vdW-DF-cx predicts that hcp Ga has a density of states within about 0.2 eV of the Fermi level of 0.382 states/eV per atom and a mean Fermi velocity of 15.47 10⁵ m/s.

WC predicts that the Ti-Fe-Sn compound TiFe2Sn [Fm-3m, cubic] (at the lattice parameters of TiRu2Sn) (remark: doubtful) has a density of states within about 0.2 eV of the Fermi level of 1.228 states/eV per atom, a mean Fermi velocity of 2.193 10⁵ m/s, a spin polarisation near the Fermi level of -36.85 % and a largest spin moment on one atom of 1.614 μB.

HSE06 hybrid DFT predicts that LaAu4Zn [F-43m] has a density of states within about 0.2 eV of the Fermi level of 0.489 states/eV per atom.

GGA-PBEsol predicts that the W-Zn compound W3Zn [Pm-3n, cubic] has a density of states within about 0.2 eV of the Fermi level of 0.417 states/eV per atom.

r2SCAN meta-GGA gives the Pd-Ag-Zn compound PdAg3Zn4 [P4/mmm, tetragonal] a density of states within about 0.2 eV of the Fermi level of 0.274 states/eV per atom.

GGA-PBEsol gives Li2Ga [Cmcm] (+1% uniaxial strain along [010]) a density of states within about 0.2 eV of the Fermi level of 0.239 states/eV per atom, an energy relative to the unstrained cell of 0.256 meV/atom and a uniaxial stress, positive in tension of 0.423 GPa.

r2SCAN+rVV10 predicts that the zirconium niobium arsenide ZrNbAs2 [P-6m2, hexagonal] has a density of states within about 0.2 eV of the Fermi level of 0.509 states/eV per atom.

r2SCAN meta-GGA gives the copper antimonide Cu2Sb [Fm-3m, cubic] (at the lattice parameters of Rh2Sb) a density of states within about 0.2 eV of the Fermi level of 0.357 states/eV per atom and a mean Fermi velocity of 9.463 10⁵ m/s.